Computed values

- 4H-SiC (P63mc), O on C's site next to Si on C's site, 4H polytype, charge +1, spin 1/2, on the hexagonal site of C and the quasi-cubic site of C, about Cs symmetry, nucleus: C with 4 Si at 1.87 to 1.88 Å, 1.87 Å from the atom with the most spin: HSE06 hybrid DFT (remark: this charge is never the stable one) principal ¹³C hyperfine value (smallest in size) 5.82 MHz, principal ¹³C hyperfine value (middle in size) 6.02 MHz, principal ¹³C hyperfine value (largest in size) 16.9 MHz, core-polarization part of the isotropic ¹³C hyperfine coupling -2.38 MHz
- diamond (C), hydrogen interstitial next to a beryllium substitutional (H_i–Be_C), charge 0, spin 1/2, about Cs symmetry, nucleus: C with 3 C at 1.50 to 1.51 Å, 1 H at 1.65 Å and 1 Be at 1.80 Å, with the most spin: HSE06 hybrid DFT (remark: probably depends on the cell's size) principal ¹³C hyperfine value (smallest in size) 25.5 MHz, principal ¹³C hyperfine value (middle in size) 25.6 MHz, principal ¹³C hyperfine value (largest in size) 132 MHz, core-polarization part of the isotropic ¹³C hyperfine coupling -40.4 MHz